Calculated properties

DFT (PBEsol) predicts that Y5CS5 (space group C2/m) has an elastic Debye temperature θ_D of 426.3 K.